First-principles data

| crystal | symmetry | system | method | remark | result | observed |
|---|---|---|---|---|---|---|
| CuBi2F8 | C2/m | - | SevenNet-l3i5 (machine-learned potential) | - | softest optical mode frequency at q = 0 (negative if unstable) -119.9 1/cm | - |
| O4 Sn1 Sr2 | No. 14 | uniaxial ε_[010] = +1.6%, ε⊥ = 0 | DFT-r2SCAN | doubtful | direction-averaged hole mass mh (harmonic mean) 3.708 m0 | - |
| LuCoF5 | C2/c | - | DFT-r2SCAN | - | lattice constant a 8.857 Å; unit-cell edge length b 6.643 Å; unit cell dimension c 7.371 Å; mass per unit volume 5.506 g/cm^3; average nearest-neighbor distance ⟨dNN⟩ 2.033 Å; β (conventional cell) 113.8 degrees | - |
| 1T-NbS2 | P-3m1 | - | LDA+SOC | - | near-Fermi-level density of states (DOS, window half-width ≈ 0.2 eV) 0.572 states/eV per atom | - |
| Ag1 La8 Pd2 | No. 12 | - | PET-MAD-S 1.6 (machine-learned potential) | - | volume 30.5 Å³/atom | - |
| N2 O1 Ta1 Y1 | No. 12 | - | MACE-MPA-0 (machine-learned potential) | - | enthalpy of formation -1.94 eV atom⁻¹ | - |
| Cd2 Pb1 Se4 Zn1 | No. 6 | - | GW (G₀W₀@r2SCAN) | - | calculated direct band gap 2.085 eV | - |
| P3 S1 Sc4 | No. 65 | - | DFT-r2SCAN | - | volume 18.5 Å³/atom | - |
| Al1 C1 Sc2 Y1 | No. 123 | - | vdW-DF2 | - | volume 20.9 Å³/atom | - |
| SnGa4S7 | Pc | -1% biaxial strain in the (001) plane | DFT-PBEsol | - | calculated direct band gap 2.500 eV | unstrained SnGa4S7 (monoclinic, Pc): band gap = 3.1 eV |
| As3 Li4 P1 Sr4 | No. 6 | at a pressure of 1 GPa | DFT-HSE06 | - | volume 22.2 Å³/atom | - |
| KRbSe2O8F2 | P1 | - | HSEsol | - | calculated direct band gap 5.194 eV | - |